{"formula": "eldfellite (FeNaO₈S₂)", "case": "Co_Fe defect, 1 of 4 replaced", "xc": "r2SCAN", "remark": "not the ground state", "ΔE_sub [eV]": 1.49}
{"formula": "tetragonal As₂Pd₇Sc", "sg": "I4/mmm, No. 139", "xc": "r2SCAN", "electronic density of states near the Fermi level (within about 0.2 eV) [states/eV per atom]": 0.402}
{"formula": "tetragonal Hf₅MoRu₄", "sg": "P4/mmm, No. 123", "case": "(1 0 1)-oriented surface, slab thickness = 6.3 Å", "xc": "r2SCAN", "γ_surf [J/m2]": 2.89}
{"formula": "KAs4O6Br", "sg": "P6/mmm", "case": "neutral Cu interstitial, 36-atom cell, from the pure elements", "xc": "LDA", "remark": "doubtful: it includes the strain energy of another functional's geometry", "formation energy [eV]": 2.11}